Computed values

PET-MAD-S 1.6 (machine-learned potential) gives Ga₂In₂P₃F₃ (R3) an elastic stiffness constant C11 of 98.84 GPa, an elastic stiffness constant C12 of 44.96 GPa, an elastic stiffness constant C13 of 19.55 GPa, an elastic stiffness constant C33 of 52.52 GPa and an elastic stiffness constant C44 of -1.06 GPa.

SevenNet-l3i5+D3(BJ) (machine-learned potential) gives PbSiP₂ (P3m1) (remark: doubtful: the cell is unstable against strain in DFT) an elastic stiffness constant C11 of 62.28 GPa, an elastic stiffness constant C12 of 29.18 GPa, an elastic stiffness constant C13 of 25.32 GPa, an elastic stiffness constant C33 of 64.12 GPa and an elastic stiffness constant C44 of -7.24 GPa.

MACE-MPA-0 (machine-learned potential) gives bcc Sn (P = 0.5 GPa) an elastic stiffness constant C11 of 49.36 GPa, an elastic stiffness constant C12 of 55.00 GPa and an elastic stiffness constant C44 of 17.65 GPa.

PET-MAD-S 1.6 (machine-learned potential) gives ZnPbSe₂ (P3m1) an elastic stiffness constant C11 of 60.46 GPa, an elastic stiffness constant C12 of 25.51 GPa, an elastic stiffness constant C13 of 14.63 GPa, an elastic stiffness constant C33 of 34.97 GPa and an elastic stiffness constant C44 of -31.00 GPa.

WC gives GaCuS2 (P3m1) (remark: doubtful: the cell is unstable against strain in DFT) an elastic stiffness constant C11 of 104.3 GPa, an elastic stiffness constant C12 of 98.50 GPa, an elastic stiffness constant C13 of 64.80 GPa, an elastic stiffness constant C33 of 181.0 GPa and an elastic stiffness constant C44 of 0.57 GPa.

PET-MAD-S 1.6 (machine-learned potential) predicts that Hg₃Na (Pm-3m) (in the unit cell of NaPb₃) has an elastic stiffness constant C11 of 7.66 GPa, an elastic stiffness constant C12 of 7.86 GPa and an elastic stiffness constant C44 of 2.91 GPa.

SevenNet-l3i5+D3(BJ) (machine-learned potential) gives AlLaO₃ (P3m1) (remark: doubtful: the cell is unstable against strain in DFT) an elastic stiffness constant C11 of 150.6 GPa, an elastic stiffness constant C12 of 134.6 GPa, an elastic stiffness constant C13 of 57.17 GPa, an elastic stiffness constant C33 of 87.23 GPa and an elastic stiffness constant C44 of 40.64 GPa.

PET-OMat-S (machine-learned potential) gives Ag₂AuTi (P4/mmm) an elastic stiffness constant C11 of 112.5 GPa, an elastic stiffness constant C12 of 114.3 GPa, an elastic stiffness constant C13 of 96.11 GPa, an elastic stiffness constant C33 of 131.5 GPa and an elastic stiffness constant C44 of 58.43 GPa.

EAM (force field) predicts that TaCu (R-3m) has an elastic stiffness constant C11 of 220.7 GPa, an elastic stiffness constant C12 of 108.3 GPa, an elastic stiffness constant C13 of 48.64 GPa, an elastic stiffness constant C33 of 220.1 GPa and an elastic stiffness constant C44 of 23.10 GPa.

PBE+D3(BJ) gives AlBNSb (P-6m2) (in the unit cell of AlBNAs) (remark: doubtful) an elastic stiffness constant C11 of 508.0 GPa, an elastic stiffness constant C12 of 333.2 GPa, an elastic stiffness constant C13 of 22.56 GPa, an elastic stiffness constant C33 of 35.31 GPa and an elastic stiffness constant C44 of -3.03 GPa.

PET-OMat-S (machine-learned potential) predicts that InNiCuAg (F-43m) has an elastic stiffness constant C11 of 106.4 GPa, an elastic stiffness constant C12 of 115.4 GPa and an elastic stiffness constant C44 of 44.08 GPa.

PET-MAD-S 1.6 (machine-learned potential) gives WHfLi₂S₆ (R3) an elastic stiffness constant C11 of 72.46 GPa, an elastic stiffness constant C12 of 27.98 GPa, an elastic stiffness constant C13 of 32.92 GPa, an elastic stiffness constant C33 of 97.70 GPa and an elastic stiffness constant C44 of 4.09 GPa.

DFT-PBEsol predicts that Ag₂S (Pn-3m) has an elastic stiffness constant C11 of 54.48 GPa, an elastic stiffness constant C12 of 54.16 GPa, an elastic stiffness constant C44 of -1.47 GPa, a Hill-averaged shear modulus G_H of 0.58 GPa and a Hill-averaged Young's modulus of 1.74 GPa.

DFT-PBEsol predicts that cubic ZrN (remark: doubtful) has an elastic stiffness constant C11 of 589.5 GPa. In experiments on it, the C11 is 471 GPa (rock salt).

DFT (r2SCAN) predicts that AlRh₂Ti (P4/mmm) (remark: doubtful: the cell is unstable against strain in DFT) has an elastic stiffness constant C11 of 318.5 GPa, an elastic stiffness constant C12 of 140.5 GPa, an elastic stiffness constant C13 of 168.6 GPa, an elastic stiffness constant C33 of 296.2 GPa and an elastic stiffness constant C44 of 100.8 GPa.

MS2 predicts that AuCl (Fm-3m) (remark: doubtful: the cell is unstable against strain in DFT) has an elastic stiffness constant C11 of 44.42 GPa, an elastic stiffness constant C12 of 69.19 GPa and an elastic stiffness constant C44 of -4.03 GPa.

DFT (LDA) gives AgCoO2 (R-3m) (remark: doubtful: the cell is unstable against strain in DFT) an elastic stiffness constant C11 of 343.1 GPa, an elastic stiffness constant C12 of 145.5 GPa, an elastic stiffness constant C13 of 87.46 GPa, an elastic stiffness constant C33 of 162.6 GPa and an elastic stiffness constant C44 of -23.72 GPa.

DFT-PBE gives HfSiC2 (R3m) an elastic stiffness constant C11 of 284.1 GPa, an elastic stiffness constant C12 of 89.81 GPa, an elastic stiffness constant C13 of 94.13 GPa, an elastic stiffness constant C33 of 361.1 GPa and an elastic stiffness constant C44 of -2.77 GPa.

PET-OMat-S (machine-learned potential) predicts that Sn₂CuAuNi₄ (R-3m) has an elastic stiffness constant C11 of 228.1 GPa, an elastic stiffness constant C12 of 119.9 GPa, an elastic stiffness constant C13 of 99.67 GPa, an elastic stiffness constant C33 of 228.8 GPa and an elastic stiffness constant C44 of 23.89 GPa.

DFT (r2SCAN) predicts that Nb₂Sr₃O₈ (R-3m) (remark: doubtful: the cell is unstable against strain in DFT) has an elastic stiffness constant C11 of 107.3 GPa, an elastic stiffness constant C12 of 47.43 GPa, an elastic stiffness constant C13 of 72.49 GPa, an elastic stiffness constant C33 of 221.6 GPa and an elastic stiffness constant C44 of -7.64 GPa.

PET-OMAD-S (machine-learned potential) gives tetragonal SrC2 (I4/mmm) an elastic stiffness constant C11 of 91.43 GPa, an elastic stiffness constant C12 of 29.84 GPa, an elastic stiffness constant C13 of 11.16 GPa, an elastic stiffness constant C33 of 191.8 GPa and an elastic stiffness constant C44 of -5.95 GPa.

PET-OMAD-S+D3(BJ) (machine-learned potential) predicts that HfSi₃C₄ (R3m) (remark: doubtful: the cell is unstable against strain in DFT) has an elastic stiffness constant C11 of 364.2 GPa, an elastic stiffness constant C12 of 122.4 GPa, an elastic stiffness constant C13 of 80.74 GPa, an elastic stiffness constant C33 of 435.9 GPa and an elastic stiffness constant C44 of -64.41 GPa.

PET-OMat-S (machine-learned potential) predicts that NiMnAsBr (P3m1) has an elastic stiffness constant C11 of 55.10 GPa, an elastic stiffness constant C12 of 36.45 GPa, an elastic stiffness constant C13 of -0.25 GPa, an elastic stiffness constant C33 of 36.49 GPa and an elastic stiffness constant C44 of -16.17 GPa.

DFT-PBE predicts that Al₂GaBiSb₄ (P-4m2) (in the unit cell of InGaAl₂Sb₄) has an elastic stiffness constant C11 of 76.94 GPa, an elastic stiffness constant C12 of 34.14 GPa, an elastic stiffness constant C13 of 48.50 GPa, an elastic stiffness constant C33 of 69.48 GPa and an elastic stiffness constant C44 of -313.5 GPa.